Computed values

compound, symmetry, theory, modulus of elasticity in shear [GPa], modulus of elasticity [GPa]
K₂Mn₃F₈, C2/m, r2SCAN+U, 14, 37
ferrous pyrophosphate, P2₁/c, r2SCAN+U, 53, 136
Ag7Sn, Fm-3m, r2SCAN+rVV10, 31, 84
tricalcium tungstate, R3, r2SCAN+rVV10, 59, 152
Cu₂In₂Se₃S, C2, r²SCAN, 24, 65
Ca₃Ag₃Zn₂, Cmcm, r²SCAN, 19, 50
B20 CrGe, P213, GGA-PBEsol, 101, 253
Mo₅AlGe₂, I4/mcm, r²SCAN, 113, 289